Calculated properties

crystal & theory & remark & log₁₀ of the desorption rate coefficient in s⁻¹ at 200 °C & log₁₀ of the desorption rate coefficient in s⁻¹ at 300 °C & log₁₀ of the desorption rate coefficient in s⁻¹ at 400 °C \\
\hline
adsorbed Al(C₂H₅)Br₂ on the Al-terminated γ-TiAl(110) surface & detailed balance with unit sticking on RPBE//rev-vdW-DF2 & the same calculation in rev-vdW-DF2 missed its lab check on binding energies & 8.6 & 10.1 & 11.2 \\